DFT results

## Au(001) on HfSiO4(100) (zircon structure)
r2SCAN+rVV10 results
remark: this method failed a lab check: a work of adhesion's change between two substrates
work of separation: 0.71 J m-2
W_adh (upper limit 2 × metal surface energy): 0.71 J m-2
contact angle (CA): 119 degrees

## LiF(001) (rock salt structure) with a Ti(0001) overlayer
r2SCAN+rVV10 with HSE06 band edges results
electron barrier height: 4.57 eV

## C(001) (diamond structure) with a Bi(0001) overlayer
r2SCAN+rVV10 with HSE06 band edges results
electron barrier height: 3.83 eV

## Se in place of Si at the interface of Al(001) on Si(001), 0.42×10¹⁴ per cm²
r2SCAN results
remark: the contact is strongly strained; the reference site may not be converged; an idealized interface; this method failed its lab check
interface segregation energy E_seg with respect to bulk Si: -2.47 eV